Task: estimate the r2SCAN meta-GGA result for Ca4Au4AsPBi2 (space group P3m1).
Answer: volume per atom 24 A^3/atom

Q: What does HSE06 hybrid DFT give for AgRa₂ReO₆ (space group #225)?
A: The volume per atom is 16 A^3/atom.

Task: estimate the r²SCAN+D3(BJ) result for Pt3Se4Te2 (space group Cm) (at 3 GPa).
Answer: volume per atom 21 A^3/atom

Task: estimate the GGA-PBEsol result for AlSc₇N₈ (space group #166).
Answer: volume per atom 11 A^3/atom

Q: What does PET-OMat-S (machine-learned potential) give for ZnPbTeO₆ (space group #149)?
A: The volume per atom is 13 A^3/atom.

Q: What does rev-vdW-DF2 give for TiSnPtTe₆ (space group #8) ((010) in-plane biaxial strain of -1.2%)?
A: The volume per atom is 28 A^3/atom.

Task: estimate the MACE-MPA-0+D3(BJ) (machine-learned potential) result for HfTiNi2Si2 (space group R3m).
Answer: volume per atom 15 A^3/atom

Task: estimate the r2SCAN meta-GGA result for Hg₅SnSe₄Te₂ (space group #25).
Answer: volume per atom 27 A^3/atom

Task: estimate the PET-OMat-S (machine-learned potential) result for MgIn2ZnSn2 (space group Ibam).
Answer: volume per atom 26 A^3/atom

Task: estimate the r2SCAN meta-GGA result for Sc2Ni2Se7 (space group Fd-3m).
Answer: volume per atom 21 A^3/atom

Task: estimate the PET-OMat-S (machine-learned potential) result for HfTiIr₄Zn₂ (space group #119) ((001) in-plane biaxial strain of -0.8%).
Answer: volume per atom 15 A^3/atom

Q: What does HSE06 hybrid DFT give for HfRh₅ (space group #65) ((001) in-plane biaxial strain of -1%)?
A: The volume per atom is 14 A^3/atom.

Task: estimate the DFT-LDA result for PdAuSb2 (space group P-3m1) (at 2 GPa).
Answer: volume per atom 21 A^3/atom

Task: estimate the GGA-PBEsol result for BaHSI (space group #186).
Answer: volume per atom 32 A^3/atom

Q: What does GGA-PBEsol give for Y₂TaNbN₄O₂ (space group #6)?
A: The volume per atom is 13 A^3/atom.

Task: estimate the HSE06 hybrid DFT result for Ba3Ga2O6 (space group R-3c).
Answer: volume per atom 18 A^3/atom

Task: estimate the r2SCAN meta-GGA result for WPd₆Ga (space group #123) ((100) in-plane biaxial strain of -1%).
Answer: volume per atom 15 A^3/atom

Task: estimate the PET-MAD-S 1.6 (machine-learned potential) result for Rb2SiH5F (space group I4mm).
Answer: volume per atom 15 A^3/atom

Task: estimate the PET-MAD-S 1.6 (machine-learned potential) result for Ge₂BiSbSe₆ (space group #8).
Answer: volume per atom 25 A^3/atom

Task: estimate the MACE-MPA-0 (machine-learned potential) result for TaCoIr (space group #47).
Answer: volume per atom 14 A^3/atom

Q: What does r2SCAN meta-GGA give for LuCu₂O₄ (space group #88) (-1% axial strain in the [001] direction)?
A: The volume per atom is 11 A^3/atom.

Task: estimate the DFT-LDA result for AgSn (space group #166).
Answer: volume per atom 21 A^3/atom

Q: What does GGA-PBEsol give for Mg2HgZnTe4 (space group R3m)?
A: The volume per atom is 32 A^3/atom.

Task: estimate the r2SCAN meta-GGA result for GaB₂P₃ (space group #44).
Answer: volume per atom 14 A^3/atom